{"formula": "Al(CH3)3I* + MoO2I* → Al(CH3)2I* + MoO2(CH3)I* on Mo(110)", "xc": "harmonic transition-state theory on optB88-vdW//rev-vdW-DF2", "remark": "the same calculation in rev-vdW-DF2 missed its lab check on barriers; an adsorbate has partly split; a pose with a barely broken bond is lower; a bond is so stretched that an adsorbate may be little more than its pieces; close to its periodic image, so may depend on the cell's size; the path may rise further; the barrier may be far too high, as the path may not begin at the reactant's lowest pose; only an estimate, as no saddle converged; a reactant or product has no intact minimum", "lg(kf/s⁻¹) at 200 °C, site-normalised, unit coverages": 8.1, "lg(kf/s⁻¹) at 300 °C, site-normalised, unit coverages": 8.8, "lg(kf/s⁻¹) at 400 °C, site-normalised, unit coverages": 9.2}
{"formula": "dissociation of Ru(TMM)(CO)3* into Ru(CO)3* and TMM* on Ru(0001)", "case": "tmm: trimethylenemethane", "xc": "harmonic transition-state theory on RPBE//rev-vdW-DF2", "remark": "DFT didn't follow the whole path", "log10 of the rate constant of the forward reaction in s⁻¹ at 200 °C": 5.6, "log10 of the rate constant of the forward reaction in s⁻¹ at 300 °C": 6.8, "log10 of the rate constant of the forward reaction in s⁻¹ at 400 °C": 7.6, "log10 of the reverse rate constant in s⁻¹ at 300 °C, per site at unit coverages": -1.6, "log₁₀ of the surface reaction probability per collision from the gas phase at 300 °C": -1.7}
{"formula": "fragmentation of adsorbed SiHN(CH3)2 into N(CH3)2 and SiH adspecies on Si-terminated NiSi2(111)", "xc": "harmonic transition-state theory on RPBE//rev-vdW-DF2", "log10 of the rate constant of the forward reaction in s⁻¹ at 200 °C": 10.0, "log10 of the rate constant of the forward reaction in s⁻¹ at 300 °C": 10.6, "log10 of the rate constant of the forward reaction in s⁻¹ at 400 °C": 11.1, "log10 of the reverse rate constant in s⁻¹ at 300 °C, per site at unit coverages": 7.9}
{"formula": "the reaction Ta(NH)F4* → TaF4* + NH* on N-terminated ε-TaN(10-11)", "xc": "harmonic transition-state theory on r2SCAN+rVV10//rev-vdW-DF2", "remark": "the same calculation in rev-vdW-DF2 missed its lab check on barriers", "log10 of the rate constant of the forward reaction in s⁻¹ at 200 °C": 7.6, "log10 of the rate constant of the forward reaction in s⁻¹ at 300 °C": 8.6, "log10 of the rate constant of the forward reaction in s⁻¹ at 400 °C": 9.3, "log10 of the reverse rate constant in s⁻¹ at 300 °C, per site at unit coverages": 4.3}